First-principles data

crystal  system  functional  remark  result
adsorbed SiI$_{3}$CH$_{3}$ on the silicon-terminated (210) surface of HfSi (indexed with b < c < a)  -  rev-vdW-DF2  this method missed its lab check; an adsorbate has partly split; some starts fell apart, so it may be short-lived  energy of adsorption (negative = exothermic) -2.40 eV; formation energy with CH$_{4}$(g), SiH$_{4}$(g), HI(g) and H$_{2}$(g) as reference species -4.36 eV
Pt(PF$_{3}$)$_{4}$ on hydroxylated α-Al$_{2}$O$_{3}$(0001) with 15.3 bridging OH per nm²  molecular adsorption, coverage 0.73 nm⁻²  r2SCAN+rVV10  not checked against measurements  adsorption energy, defined as E(adsorbate/surface) − E(surface) − E(free adsorbate) -0.78 eV
GeH$_{4}$ adsorbed on a bare AlN(10-10) slab  molecular adsorption, coverage 1.08 nm⁻²  rev-vdW-DF2//r2SCAN+rVV10  not checked against measurements; at best metastable, as a reacted form is lower in r2SCAN+rVV10  adsorption energy, defined as E(adsorbate/surface) − E(surface) − E(free adsorbate) -0.51 eV
SiHMe3 adsorbed on a free monolayer of h-BN  molecular adsorption, coverage 0.74 nm⁻²  RPBE-D3//r2SCAN+rVV10  not checked against measurements  adsorption energy, defined as E(adsorbate/surface) − E(surface) − E(free adsorbate) -0.34 eV